We ran DFT-PBEsol on niobium nitride (Nb$_2$N) (Pnnm, #58) and found that its density of states within about 0.2 eV of the Fermi energy is 0.467 states/eV per atom, its intraband plasma frequency ω$_p$ (isotropic average) is 5.253 eV and its directionally averaged resistivity–mean free path product is 10.17 10⁻¹⁶ Ω m². When Nb2Mo3N5 (P-6m2) is calculated with LDA (VWN), the density of states within about 0.2 eV of the Fermi energy is 0.390 states/eV per atom. When intermetallic MgTiCu$_2$ (P4/mmm, #123) is calculated with DFT (LDA), the density of states within about 0.2 eV of the Fermi energy is 0.811 states/eV per atom, the average Fermi velocity is 3.311 10⁵ m/s, the largest local magnetic moment (spin contribution) is 0.000 μB and the degree of spin polarisation around E$_F$ is 10.79 %. We ran DFT-r2SCAN on ScNiRhSi2 (I-4m2) and found that its density of states within about 0.2 eV of the Fermi energy is 0.568 states/eV per atom. When BaMgAu (P4/nmm) is calculated with WC (remark: doubtful: it relaxed to a cell whose proportions differ from the given one's by over 8%), the density of states within about 0.2 eV of the Fermi energy is 0.741 states/eV per atom. When intermetallic SrAu$_3$Zn$_2$ (P6/mmm, #191) is calculated with rMS-RPBEl, the density of states within about 0.2 eV of the Fermi energy is 0.374 states/eV per atom. We ran DFT (LDA) on NiSi (P63/mmc) and found that its density of states within about 0.2 eV of the Fermi energy is 0.424 states/eV per atom and its average Fermi velocity is 7.333 10⁵ m/s. We ran TM on LaPd4Zn (Cmmm) and found that its density of states within about 0.2 eV of the Fermi energy is 0.390 states/eV per atom. We ran mTASK on ruthenium aluminum silicide (Ru$_2$AlSi) (Fm-3m, #225) (+1% uniaxial strain along [110]) and found that its density of states within about 0.2 eV of the Fermi energy is 0.362 states/eV per atom and its average Fermi velocity is 7.211 10⁵ m/s. When Sn2CSi5 (P-42m) is calculated with DFT-r2SCAN, the density of states within about 0.2 eV of the Fermi energy is 0.189 states/eV per atom. When intermetallic Mo$_2$NiGa (F-43m, #216) is calculated with HSEsol (remark: doubtful: a missing or small moment may come from starting with too little spin, or none), the density of states within about 0.2 eV of the Fermi energy is 0.664 states/eV per atom and the average Fermi velocity is 3.593 10⁵ m/s. We ran DFT-PBEsol on intermetallic Ti$_2$Cu$_3$Ga (P4/mmm, #123) (on the lattice of Ti2Ru3Ga) (remark: doubtful) and found that its density of states within about 0.2 eV of the Fermi energy is 0.795 states/eV per atom. We ran DFT-r2SCAN on molybdenum palladium germanide (MoPdGe) (P-62m, #189) (on the lattice of TiPdGe) and found that its density of states within about 0.2 eV of the Fermi energy is 0.836 states/eV per atom. When copper zinc lead selenide (Cu$_2$ZnPbSe$_4$) (I-4, #82) (at 4 GPa) is calculated with DFT-r2SCAN, the density of states within about 0.2 eV of the Fermi energy is 0.208 states/eV per atom. When zirconium sulfide (ZrS$_2$) (P6$_3$mc, #186) (on the lattice of VS2) is calculated with DFT-HSE06, the density of states within about 0.2 eV of the Fermi energy is 0.207 states/eV per atom. We ran DFT-PBEsol on intermetallic Pd$_5$Ag$_3$ (Cmmm, #65) (+1.6% uniaxial strain along [010]) and found that its density of states within about 0.2 eV of the Fermi energy is 0.819 states/eV per atom, its total energy per atom referenced to zero strain is 1.035 meV per atom and its uniaxial tensile stress (negative in compression) is 1.527 GPa.